Calculated properties

r²SCAN+rVV10 gives the ligand transfer F* + AlH(CH3)2 → H* + AlF(CH3)2, which hands H to a top Ga atom (originally bonded to 3 F and 2 O) on fluorinated β-Ga2O3(010), with 11.6 F per nm² (1.37 nm² cell) (remark: the surface is metastable, as it has a lower form) a H-Ga separation at the saddle point (bond formed in the reaction) of 1.55 Å, an Al-F separation at the saddle point (bond formed in the reaction) of 2.60 Å, an aluminum-hydrogen distance in the transition-state geometry, for the bond that breaks of 1.99 Å, a fluorine-gallium distance in the transition-state geometry, for the bond that breaks of 2.54 Å and a lower-bound estimate of the imaginary harmonic frequency at the transition state of 70 cm-1.